First-principles data

When Y at the Σ17 (530)/[001] STGB of body-centered cubic Mo (A = 0.87 nm² per solute) is calculated with RPBE (remark: the same calculation in r2SCAN missed its lab check), the solute binding energy at the most stable site relative to a substitutional site in bulk Mo, negative if bound is -1.31 eV.
When Ni at the Mo(110)/TaN(0001) coincidence interface with N-terminated WC-type TaN (1 solute per 1.05 nm², 15:14 surface unit cell match, twist angle 0.4°, TaN strain 1.4% and -0.7%) is calculated with RPBE (remark: not checked against measurements; an idealized interface, with no sites tried inside the TaN), the solute binding energy at the most stable site relative to a substitutional site in bulk Mo, negative if bound is -0.51 eV.